DFT results

[r2SCAN+U] Ca2NiNb2O8 (C2/c): computed minimum direct band gap = 3.71 eV